First-principles data

Q: What does r2SCAN meta-GGA give for ScZr$_3$O [Pm$\bar{3}$m, no. 221]?
A: The ε$_2$^inter(0.5 eV) is 43, the ε$_2$^inter(0.75 eV) is 38, the ε$_2$^inter(1 eV) is 25, the ε$_2$^inter(1.25 eV) is 23, the ε$_2$^inter(1.5 eV) is 22 and the ε$_2$^inter(2 eV) is 35.

Task: estimate the r2SCAN meta-GGA result for CaLa$_2$Ru$_6$P$_6$ [Immm, no. 71].
Answer: ε$_2$^inter(0.5 eV) 33, ε$_2$^inter(0.75 eV) 19, ε$_2$^inter(1 eV) 16, ε$_2$^inter(1.25 eV) 16, ε$_2$^inter(1.5 eV) 14 and ε$_2$^inter(2 eV) 14

Task: estimate the r2SCAN meta-GGA result for Ba3PtAg2 [P2/m].
Answer: ε$_2$^inter(0.5 eV) 32, ε$_2$^inter(0.75 eV) 31, ε$_2$^inter(1 eV) 22, ε$_2$^inter(1.25 eV) 14, ε$_2$^inter(1.5 eV) 11 and ε$_2$^inter(2 eV) 8.2

Q: What does r2SCAN meta-GGA give for Sr2Au3Ga4Al [P-4m2]?
A: The ε$_2$^inter(0.5 eV) is 78, the ε$_2$^inter(0.75 eV) is 41, the ε$_2$^inter(1 eV) is 26, the ε$_2$^inter(1.25 eV) is 20, the ε$_2$^inter(1.5 eV) is 17 and the ε$_2$^inter(2 eV) is 18.

Q: What does r2SCAN meta-GGA give for Mg$_8$Au$_3$Bi$_2$ [Cmmm, no. 65]?
A: The ε$_2$^inter(3 eV) is 16 and the ε$_2$^inter(5 eV) is 4.6.

Task: estimate the r2SCAN meta-GGA result for IrGe$_2$ [C2/m, no. 12].
Answer: ε$_2$^inter(3 eV) 20 and ε$_2$^inter(5 eV) 16

Q: What does r2SCAN meta-GGA give for LaRh$_2$SnAs [P4/nmm, no. 129]?
A: The ε$_2$^inter(3 eV) is 9.5 and the ε$_2$^inter(5 eV) is 7.8.

Q: What does r2SCAN meta-GGA give for La2MgGa [Cmcm]?
A: The ε$_2$^inter(0.5 eV) is 40, the ε$_2$^inter(0.75 eV) is 46, the ε$_2$^inter(1 eV) is 49, the ε$_2$^inter(1.25 eV) is 37, the ε$_2$^inter(1.5 eV) is 27 and the ε$_2$^inter(2 eV) is 25.

Q: What does r2SCAN meta-GGA give for Sc3O2S2 [C2/m]?
A: The ε$_2$^inter(3 eV) is 0.31 and the ε$_2$^inter(5 eV) is 6.7.

Q: What does r2SCAN+rVV10 give for LaMgSnBi [Pmmm]?
A: The ε$_2$^inter(0.5 eV) is 57, the ε$_2$^inter(0.75 eV) is 41, the ε$_2$^inter(1 eV) is 22, the ε$_2$^inter(1.25 eV) is 14, the ε$_2$^inter(1.5 eV) is 11 and the ε$_2$^inter(2 eV) is 9.3.

Task: estimate the r2SCAN meta-GGA result for Y$_6$Se$_5$S [C2/m, no. 12].
Answer: ε$_2$^inter(3 eV) 2.0 and ε$_2$^inter(5 eV) 6.3

Q: What does r2SCAN+rVV10 give for Ca$_2$PdAl [R3m, no. 160]?
A: The ε$_2$^inter(3 eV) is 2.3 and the ε$_2$^inter(5 eV) is 3.8.

Q: What does r2SCAN meta-GGA give for Ti$_5$Ge$_3$C [P6$_3$/mcm, no. 193]?
A: The ε$_2$^inter(3 eV) is 16 and the ε$_2$^inter(5 eV) is 13.

Q: What does r2SCAN meta-GGA give for Pd$_3$CuAu$_2$ [Cmmm, no. 65]?
A: The ε$_2$^inter(3 eV) is 11 and the ε$_2$^inter(5 eV) is 5.0.

Task: estimate the r2SCAN meta-GGA result for Sr$_2$Pd$_2$In [Fdd2, no. 43].
Answer: ε$_2$^inter(3 eV) 6.4 and ε$_2$^inter(5 eV) 3.9

Task: estimate the r2SCAN meta-GGA result for Sc2OsIr [Fm-3m].
Answer: ε$_2$^inter(0.5 eV) 4.3, ε$_2$^inter(0.75 eV) 2.1, ε$_2$^inter(1 eV) 1.5, ε$_2$^inter(1.25 eV) 2.7, ε$_2$^inter(1.5 eV) 14 and ε$_2$^inter(2 eV) 15